Computed values

We ran SG4 on Ba2Zr2N5 (P4/mmm) and found that its calculated band gap is 0.00 eV.

We ran DFT (r2SCAN) on Ti4Ru2Fe4Ir2Zn3Ga (Fmm2) (at 4 GPa) and found that its calculated band gap is 0.00 eV.

When tetragonal Ru$_3$CoAl$_4$ (I4/mmm, no. 139) (under biaxial strain of +1.5% in the (110) plane) is calculated with hybrid DFT (HSE06), the calculated band gap is 0.00 eV.

When Mg3Pd4Pb2 (P-3m1) is calculated with vdW-DF-cx, the calculated band gap is 0.00 eV.

We ran DFT (r2SCAN) on tetragonal Sc$_5$RhAg$_4$ (P4/mmm, no. 123) (using the Sc$_5$RhZn$_4$ cell parameters) and found that its calculated band gap is 0.00 eV.

We ran mBJ+SOC on tetragonal zircon BiVO$_4$ (under biaxial strain of -1.2% in the (001) plane) and found that its calculated band gap is 2.73 eV.

We ran LAK on Pt3Au8 (C2/m) and found that its calculated band gap is 0.00 eV.

We ran hybrid DFT (HSE06) on orthorhombic VPdPt (Pmmm, no. 47) and found that its calculated band gap is 0.00 eV.

We ran RS-DDH on rhombohedral SrBiSbB$_2$O$_7$ (R3, no. 146) and found that its calculated band gap is 4.26 eV.

When tetragonal ScNbMnFe (P4/nmm, no. 129) is calculated with PBEsol+DMFT, the calculated band gap is 0.00 eV.

When Ag3AsSe3 (R3c) (+1.5% biaxial strain in the (0001) plane) is calculated with HSE06@PBE, the calculated band gap is 1.53 eV.

We ran hybrid DFT (HSE06) on tetragonal ordered Mg$_{0.5}$Cd$_{0.25}$Zn$_{0.25}$Te (I$\bar{4}$2m, no. 121) (under biaxial strain of -1% in the (001) plane) and found that its calculated band gap is 2.42 eV.